Simulation summary

| compound | space group | method | result |
|---|---|---|---|
| HgIPSr | Pmm2 | r2SCAN+D3(BJ)-ATM | lowest optical phonon frequency at Γ (imaginary shown as negative) 41.07 cm-1 |
| aluminum zirconium oxide Al2ZrO5 | Cmcm | r²SCAN | formation energy from the elements -3.43 eV atom⁻¹ |
| zinc blende Si0.5Ge0.5 | - | GFN1-xTB (tight binding) | mean atomic volume 23.1 A^3/atom |
| LaAgBiSb | P4/nmm | GGA-PBEsol | mean density of states in a window of roughly ±0.2 eV centred on EF 0.280 states/eV per atom |